First-principles data

HISS run on Si vacancy near the interface of SiO2 on 4H-SiC(11-20), interface 1, 2.3 Å inside the 4H-SiC (remark: one site in one model; shallow levels aren't counted; the defect moves or rebonds away from this site; a broken-symmetry spin state) finished: favored charge state with the Fermi energy at the 4H-SiC VBM = 2 e, defect charge state with the Fermi level at the conduction band edge of 4H-SiC = -3 e